Calculated properties

(100)-oriented Ba2ZnS3 surface (space group Pnma), outermost layer Zn, subsurface S, from the bulk band edges
functional: r2SCAN+rVV10
ionization potential (IP): 5.16 eV

(010)-oriented BaMn3(P2O7)2 surface (space group P21/c), outermost layer O (out of MnO3), subsurface PO, O, MnO2 (out of MnO3) and O, from the bulk band edges
functional: r2SCAN+U
ionization potential (IP): 7.56 eV